CdZn2SeTe2 (I-4m2, #119); DFT-LDA (remark: doubtful: it includes the strain energy of another functional's geometry); heat of formation -0.4 eV atom⁻¹
Co3Cu2Al2 (R3m, #160), (11-20)-oriented surface, film thickness 3.9 Å; r²SCAN; calculated bandgap 0.0 eV
Ti2IrSi2 (P4/mbm); r²SCAN; density of states within about 0.4 eV of the Fermi energy 0.466 states/eV per atom
MgZnSi2O6 (C2/c), (110) surface, 12.9 Å film; r2SCAN-L; calculated lowest direct bandgap 3.561 eV
Y2ScGa9 (P4/mmm, #123), Ti substitutional on Y (Ti_Y), 1 out of 4; r²SCAN; density of states within about 0.4 eV of the Fermi energy 0.365 states/eV per atom
Ta3W4Mo (P4/mmm); r²SCAN; density of states within about 0.4 eV of the Fermi energy 0.532 states/eV per atom
InAlSb2 (R3m), Cd substituting for Al, 1 in 7; r²SCAN; a-axis lattice constant 4.501 Å; lattice parameter c 22.25 Å; average distance from the dopant site to its 4 nearest neighbors 2.814 Å; volume change per atom 0.822 %
MoO3-II (P21/m), Pt substituting for Mo, 25% Pt; HSE; calculated largest energy gap near the Fermi level 0.717 eV; calculated electronic gap between occupied and empty levels 0.717 eV; total magnetization of the cell 2 μ_B; highest spin magnetic moment among all atomic sites 1.092 μ_B; vs measured: MoO3 (Pnma): band gap = 3.1 eV (n-type)
ScFe2Al4 (I4/mmm, #139), Zn substitutional on Al (Zn_Al), 1 out of 16; HSE; energy of substitution 0.2 eV
MgRh2BiO6 (R3, #146), neutral Rh-on-Bi antisite defect (Rh_Bi), 40-atom supercell, referenced to the pure elements; DFT-LDA (remark: doubtful: it includes the strain energy of another functional's geometry); E_f 1.5 eV
FeCoSn4 (I422, #97); GGA-PBEsol; density of states within about 0.2 eV of the Fermi energy 0.738 states/eV per atom; near-EF spin polarization -35.11 %; highest spin magnetic moment among all atomic sites 1.274 μ_B
Ca2CuFeO3S (P4/nmm, #129), (100)-oriented surface, film thickness 7.5 Å; HSE; IP 4.1 eV